{"compound": "TaNbSi₂C₄", "space_group": "P3m1", "method": "HSE", "elastic stiffness constant C33 [GPa]": 415.9, "elastic stiffness constant C44 [GPa]": 58.60, "polycrystalline Poisson's ratio ν (Hill average)": 0.295, "longitudinal sound speed in the polycrystalline material [km/s]": 7.352, "S-wave velocity of the polycrystalline material [km/s]": 3.963, "Debye temperature from elastic wave velocities [K]": 572.2}